First-principles data

## Pb2Pt (Pa-3, no. 205)
DFT-r2SCAN results
bulk modulus: 79 GPa

## Hf4Li3As5 (R-3m, no. 166), nonmagnetic calculation
DFT-r2SCAN results
bulk modulus: 97 GPa

## TlGd3N (Pm-3m, no. 221)
DFT-r2SCAN results
bulk modulus: 87 GPa

## TaNa2SbO6 (Fm-3m, no. 225)
DFT-PBE results
bulk modulus: 175 GPa

## NiCdFr2F6 (P63/mmc, no. 194)
r²SCAN+U results
bulk modulus: 61 GPa

## NaGeBr3 (Cc, no. 9)
r²SCAN+rVV10 results
bulk modulus: 14 GPa

## PdF4 (R3, no. 146)
DFT-r2SCAN results
bulk modulus: 27 GPa

## AuCa2N (Cmcm, no. 63)
r²SCAN+rVV10 results
bulk modulus: 68 GPa